Computed values

| crystal | symmetry | theory | wavelength of the reflectance dip [nm] | reflectance R(λ_dip) [%] |
|---|---|---|---|---|
| GaZn5Ba6 | Cmmm | DFT (r2SCAN) | 700 | 56 |